Calculated properties

Crystal	Space group	System	Functional	Computed band gap [eV]
UAu2B2C	I4/mmm	-	PBEsol+SOC	0.00
orthorhombic Ag₂CdSe₂SnTe₂	Ama2, orthorhombic	-	OFR2	0.00
C14H22Cl2Cu2N4O2	P-1	-	PBEsol+D3(BJ)	0.91
monoclinic Ge₄Pb₅Si₇	Pm, monoclinic	-	vdW-DF-C09	0.00
monoclinic CaGe₂O₈Pb₃	C2, monoclinic	-	r²SCAN	3.36
CrCo2Ni9	P4/mmm	-	r²SCAN	0.00
tetragonal O₆Pb₂TaY	I4/m, tetragonal	at p = 6 GPa	HSE06	2.98
tetragonal FeIn₅	I4/mcm, tetragonal	-	HSE12	0.00
orthorhombic Ca₃NP₂Y	Immm, orthorhombic	-1.5% uniaxial deformation along [001]	HSE06	1.36
hexagonal CsCuSe	P6₃/mmc, hexagonal	-	PBEsol	0.33
AgCo8	I4/mmm	-	SOGGA	0.00
triclinic LaNbO₆SrZn	P1, triclinic	lattice fixed to that of BaLaZnNbO₆	GW (G₀W₀@r2SCAN)	5.32